Computed values

Crystal & Space group & Case & Theory & Remark & Result \\
\hline
tetragonal NiZrGeAs & P4/nmm & platinum atom occupying a nickel lattice site (PtNi), 1 in 8 & BEEF-vdW & - & density of states N(E) averaged over approximately EF ± 0.4 eV 0.592 states/eV per atom; spin polarization around the Fermi energy -10.65 %; largest atomic spin magnetic moment 0.241 μB \\
tetragonal Zr4Ta3Nb4VN4 & I4mm & - & GGA-PBEsol & - & density of states N(E) averaged over approximately EF ± 0.4 eV 0.716 states/eV per atom; ZrTaNbN–ZrNbVN mixing energy (P4mm endmembers as reference) 15.01 meV per atom \\
hexagonal Sc10Ga3As3 & P-62m & titanium atom occupying a scandium lattice site (TiSc) (next to 3 As, 3 Ga and 2 Sc), 5% Ti & r²SCAN-L & doubtful: the average over energy may be far from the value at the Fermi level itself, and can even change the other way & density of states N(E) averaged over approximately EF ± 0.4 eV 0.736 states/eV per atom \\
trigonal Ba3ScNb2O9 & P-3m1 & cesium atom occupying a barium lattice site (CsBa) (site 2 of 2), 1 in 6 & rev-vdW-DF2 & - & density of states N(E) averaged over approximately EF ± 0.4 eV 0.161 states/eV per atom \\
tetragonal CuHf2Bi3 & P-4m2 & germanium atom occupying a bismuth lattice site (GeBi) (8-fold site), 1 in 12 & GGA-PBEsol & - & density of states N(E) averaged over approximately EF ± 0.4 eV 0.602 states/eV per atom \\
tetragonal Hf3Au5 & P4/mmm & neutral gold antisite on the hafnium site (AuHf) (10-fold site), 32-atom cell & r²SCAN & - & density of states N(E) averaged over approximately EF ± 0.4 eV 0.446 states/eV per atom \\
monoclinic Ba2Mg2Ag2AlGa & Pm & - & mBEEF & - & density of states N(E) averaged over approximately EF ± 0.4 eV 0.587 states/eV per atom \\
rhombohedral Li8TaO6 & R-3 & - & HSE & - & density of states N(E) averaged over approximately EF ± 0.4 eV 0.268 states/eV per atom \\
orthorhombic WPd2 & Immm & - & r²SCAN & - & density of states N(E) averaged over approximately EF ± 0.4 eV 0.525 states/eV per atom \\
YBCO-124 (Ba2YCu4O8) & - & Li substituting for Cu (site 1 of 2), 12.5% Li & GGA-PBEsol & - & density of states N(E) averaged over approximately EF ± 0.4 eV 0.337 states/eV per atom \\
tetragonal Ba2La4As3N2 & I4/mmm & - & vdW-DF3-opt2 & - & density of states N(E) averaged over approximately EF ± 0.4 eV 0.266 states/eV per atom \\
tetragonal Fe5Co & P4/mmm & neutral iron antisite on the cobalt site (FeCo), 24-atom cell & GGA-PBEsol & - & density of states N(E) averaged over approximately EF ± 0.4 eV 0.862 states/eV per atom; spin polarization around the Fermi energy 19.68 %; cell spin magnetic moment 53.12 μB; largest atomic spin magnetic moment 2.441 μB \\